Calculations on Cs2AuAs (space group Cmcm) (at 6 GPa) with r²SCAN (remark: doubtful) yield a ⟨ε_∞⟩ of 7.879 and a directionally averaged long-wavelength refractive index of 2.807.
Calculations on VNO5 (space group P4/nmm) with r²SCAN yield a ⟨ε_∞⟩ of 4.645 and a directionally averaged long-wavelength refractive index of 2.155.
Calculations on Li2Al2SeTe3 (space group C2) with GGA-PBEsol yield a ⟨ε_∞⟩ of 6.087 and a directionally averaged long-wavelength refractive index of 2.467.
With SG4, we obtain for NaLi3Cl2I2 (space group C2) a ⟨ε_∞⟩ of 2.888 and a directionally averaged long-wavelength refractive index of 1.700.